DFT results

At the transition-state theory on optB88-vdW//r2SCAN+rVV10 level, the reaction C4H7O2* + H2 → nPrCOOH + H* at a full inhibitor layer of butanoic acid (bound by nPrCOOH → C4H7O2* + ½ H2; 5.6 per nm²) on bare TiN(100) surface (surface cell area 1.78 nm², p = 10 Pa) (remark: r2SCAN+rVV10 missed its lab check on layers' densities and losses; other bonds change too; the loss may only thin the layer) shows a log10 of the net rate per site in s⁻¹, ignoring competing reactions (150 °C) of -28.2, a log10 of the net rate per site in s⁻¹, ignoring competing reactions (250 °C) of -22.0, a log10 of the net rate per site in s⁻¹, ignoring competing reactions (350 °C) of -17.9 and a log10 of the net rate per site in s⁻¹, ignoring competing reactions (450 °C) of -15.0.
At the r2SCAN+rVV10 level, the reaction [C2H3O2]* + MoO2Cl2 → Cl* + [C2H3O2]MoO2Cl* at a full inhibitor layer of acetic acid (bound by AcOH → C2H3O2* + ½ H2; 5.2 per nm²) on bare TaN(100), cubic phase, distorted (1.54 nm² periodic slab model) (remark: an unconfirmed saddle; the ideal slab's distortion is peculiar to this cell) shows a Bader charge of the reacting Ta atom at the transition state of 2.38 e, a Bader charge of the reacting O atom at the transition state of -1.28 e, a Bader charge of the reacting Mo atom at the transition state of 2.26 e and a Bader charge of the reacting Cl atom at the transition state of -0.60 e.
According to transition-state theory on r2SCAN+rVV10, the reaction C5H14NSi* → CH3* + C4H11NSi* at a full inhibitor layer of (dimethylamino)trimethylsilane (bound by SiMe3(NMe2) → SiC5H14N* + ½ H2; 2.0 per nm²) on bare Co(0001) slab (1.47 nm² periodic slab model) (remark: this method missed its lab check on layers' densities and losses; the products may lie far above their lowest places; with estimated vibrations) has a log10 of the reverse rate constant in s⁻¹ (250 °C) of 4.0.
At the transition-state theory on r2SCAN+rVV10 level, the reaction [C4H9N]H* + Ru(EtCp)2 → [C4H9N]Ru(EtCp)* + EtCpH (Ru(EtCp)2 = bis(ethylcyclopentadienyl)ruthenium) at a full inhibitor layer of butylamine (bound by BuNH2 → C4H10N* + ½ H2; 2.5 per nm²) on bare Ru(0001) slab (surface cell area 1.57 nm², p = 10 Pa) (remark: not checked against measurements; an unconfirmed saddle; the separated products may be too high; with estimated vibrations) shows a log10 of the net rate per site in s⁻¹, ignoring competing reactions (150 °C) of -23.5, a log10 of the net rate per site in s⁻¹, ignoring competing reactions (250 °C) of -18.9 and a log10 of the net rate per site in s⁻¹, ignoring competing reactions (350 °C) of -16.1.